Calculated properties

Compound; Symmetry; Case; Functional; Calculated band gap [eV]
Be1 S2 Zn1; -; (11-20) film, about 7 Å thick ({110} on the underlying cubic axes), with O for the outermost S; DFT (LDA); 2.45
(010)-oriented ordered Ge0.5Si0.5O2 surface; Cmmm, orthorhombic; 9.2 Å film; evGW0@r2SCAN; 5.90
Cd4 O1 S3; Pmn2_1, orthorhombic; -; B1WC; 1.65
(110)-oriented Ba1 O2 Zn1 surface; Pna2_1, orthorhombic; 9.6 Å film; HSE12; 2.86
(100)-oriented In2 La1 Pd1 Rh1 surface; P4/nmm, tetragonal; 4.5 Å film; vdW-DF3-opt1; 0.00
Zr3VCo2; Fmm2; -; r2SCAN-L; 0.00
(100)-oriented Ag1 Cu6 surface; Immm, orthorhombic; 6.6 Å film; DFT-PBEsol; 0.00
Ca2La2InSnGe4; P2/m; -; DFT-HSE06; 0.00
Se3 Sn2; R-3m, rhombohedral; sheet, 2 layers; mTASK; 0.00
(11-20)-oriented Co3 Zn1 surface; P-6m2, hexagonal; 5.0 Å film; HSE12s; 0.00
(010)-oriented Au3 Bi2 Mg8 surface; Cmmm, orthorhombic; 21.9 Å film; WC; 0.00
Ge1 Sc1 Te1; -; (100) film, about 10 Å thick (on the ordered crystal's own axes), with Se for the outermost Te; BLYP; 0.00
Al2 Cu2 Ni1; -; (010) film, about 7 Å thick ({001} on the underlying tetragonal axes); DFT-r2SCAN; 0.00
Sc2SbS; R3m; (11-20) surface, 9.3 Å film; HSEsol; 0.00
In3Ga2P5; Cm; -; DFT-HSE06; 1.47
(100)-oriented Mg1 Sc1 Zr1 surface; P4/nmm, tetragonal; 8.0 Å film; DFT-HSE06; 0.00